Simulation summary

Task: estimate the PBEsol+SOC result for rhombohedral SrCrF<sub>6</sub>(11-20) surface in R-3m, #166 (3.6 Å film).
Answer: net spin moment 0.25 μ_B/atom

Task: estimate the PBEsol result for tetragonal Co<sub>2</sub>AgCu(100) surface in I4/mmm, #139 (7.1 Å film).
Answer: net spin moment 0.91 μ_B/atom

Task: estimate the r2SCAN result for tetragonal Ru<sub>2</sub>CoAl<sub>2</sub>(001) surface in I4/mmm, #139 (7.0 Å film).
Answer: net spin moment 0.61 μ_B/atom

Task: estimate the r2SCAN result for rhombohedral CoNi<sub>3</sub>(11-20) surface in R-3m, #166 (6.1 Å film).
Answer: net spin moment 1.08 μ_B/atom

Task: estimate the r2SCAN result for orthorhombic HfNb<sub>2</sub>TiO<sub>8</sub>(010) surface in Cmm2, #35 (10.1 Å film) (remark: doubtful: the cells may differ in a second way, such as a distortion that only some of them made, so their differences needn't come from the stated change).
Answer: net spin moment 0.11 μ_B/atom

Q: What does r2SCAN give for Mo4Rh8CoNi3 in Cm?
A: The net spin moment is 0.11 μ_B/atom.

Task: estimate the HSE06 result for monoclinic FePd<sub>2</sub>Ni<sub>5</sub> in C2/m, #12.
Answer: net spin moment 0.99 μ_B/atom

Q: What does optB88-vdW give for the (001) surface of Mg2CuAs2O8 in P-1 (18.6 Å film)?
A: The net spin moment is 0.08 μ_B/atom.